With r²SCAN on r²SCAN+rVV10 geometries, we obtain for the reaction Al-O + HF → Al-F + H-O of one molecule with one Al-O bond in amorphous Al2O3 (lowest found in a search over such bonds) (remark: barely checked against measurements; a learned potential made the glass; probably about 0.2 eV too low, to judge by coupled cluster on molecules; the search is unsure in glasses with a metal; the molecule may have easier ways to react) a TS energy (relative to the isolated molecule and bare glass) of -0.38 eV.
Calculations on the reaction [C5H7O2]* + HfI4 → I* + [C5H7O2]HfI3* at a full inhibitor layer of acetylacetone (enol) (bound by Hacac → C5H7O2* + ½ H2; 2.7 per nm²) on bare W(110) (1.48 nm² cell) with r²SCAN+rVV10 (remark: not checked against measurements) yield a saddle-point energy relative to the isolated reactants of 0.91 eV, a transition-state energy relative to the adsorbed state of 1.48 eV and an energy of the adsorbed products relative to the separated reactants of -0.25 eV.
Calculations on the reaction O-H* + AlCl3 → O-AlCl2* + HCl at a full inhibitor layer of (dimethylamino)trimethylsilane (bound by SiMe3(NMe2) + H* → SiC3H9* + C2H7N; 2.8 per nm²) on OH-terminated amorphous SiO$_{2}$ (4.1 OH nm⁻²) (A = 1.45 nm² per cell) with r²SCAN+rVV10 (remark: not checked against measurements; one patch of a glass that a learned potential made; the slab has a lower form) yield a saddle-point energy relative to the isolated reactants of 0.43 eV, a transition-state energy relative to the adsorbed state of 1.28 eV, a ΔE$_{TS}$ = E$_{TS}$(with inhibitor) − E$_{TS}$(without inhibitor), best site on each surface of 1.63 eV and a reaction energy from the separated reactants to the separated products of -0.47 eV.
With rev-vdW-DF2//r²SCAN+rVV10, we obtain for the reaction MoO2Cl2 → MoOCl2* + O* at a full inhibitor layer of trimethoxy(propyl)silane (bound by Si(nPr)(OMe)3 → SiC6H15O3* + ½ H2; 1.9 per nm²) on bare Ru(0001) slab (A = 1.57 nm² per cell) (remark: not checked against measurements; the inhibitors move aside, over an unknown barrier; the top may be a constrained point on the way into the layer) a saddle-point energy relative to the isolated reactants of -0.63 eV and a ΔE$_{TS}$ = E$_{TS}$(with inhibitor) − E$_{TS}$(without inhibitor), best site on each surface of 1.89 eV.